[DD-PBE0 on HSE06 geometries] α-quartz silica, Na in an interstitial position neighboring a Sn-on-Si substitution, charge 0, spin 1/2, about C1 symmetry, nucleus: Na with 6 O at 2.19 to 2.42 Å, part of the defect, 2.89 Å from the atom with the most spin (remark: the isotropic part lacks core polarization): isotropic ²³Na hyperfine coupling a = 0.93 MHz, axial ²³Na hyperfine coupling b (A∥ = a + 2b) = 0.37 MHz